Calculated properties

| Crystal | Symmetry | Case | Functional | Remark | A_iso(²⁹Si) [MHz] | Anisotropic ²⁹Si hyperfine constant b (A∥ = a + 2b) [MHz] |
|---|---|---|---|---|---|---|
| Si | - | (Pd(Si)–H(i)) defect complex, charge 0, spin 1/2, about C1 symmetry, nucleus: Si with 4 Si at 2.35 to 2.37 Å, 5.89 Å from the atom with the most spin | DFT-HSE06 | the isotropic part lacks core polarization | -20.1 | -3.59 |
| 4H-SiC | - | Cr(Si), 4H polytype, charge -2, spin 2, on the quasi-cubic site of Si, about C3v symmetry, nucleus: Si with 4 C at 1.83 to 1.91 Å, 3.07 Å from the atom with the most spin, mean of 3 alike | DD-PBE0 on HSE06 geometries | the isotropic part lacks core polarization | -6.13 | -0.67 |
| α-quartz SiO2 | - | Li(i), charge 0, spin 1/2, about C1 symmetry, nucleus: Si with 4 O at 1.65 to 1.76 Å, with the most spin | DD-PBE0 on HSE06 geometries | this charge is never the stable one; its structure isn't quite that of the measured centre; the isotropic part lacks core polarization | -1050 | -41.7 |
| beta-Si3N4 | P63/m | C on Si's site next to O on N's site, charge 0, spin 1/2, on the N site with 3 Si at a mean 1.73 Å, about Cs symmetry, nucleus: Si with 4 N at 1.72 to 1.76 Å, 2.72 Å from the atom with the most spin, mean of 2 alike | r²SCAN on HSE06 geometries | the isotropic part lacks core polarization | -34.9 | -2.01 |